First-principles data

HSE06 ΔSCF on r²SCAN geometries gives a nearest-neighbor V_In–W_In pair in Ga1 In1 O4 Zn1 in #10 (Ga and Zn ordered in rows, charge 0, on the In site with 6 O at 2.15 to 2.21 Å and the In site with 6 O at 2.17 to 2.23 Å, atom: O with 1 W at 1.83 Å, 1 Ga at 2.07 Å and 1 In at 2.43 Å, 1.8 Å from the defect) (remark: such values missed their lab check) a core-level O 1s binding-energy shift (relative to the same site in the perfect crystal) of 0.95 eV and a core-level O 1s binding-energy shift (relative to the mean over O's sites in the perfect crystal) of 0.85 eV.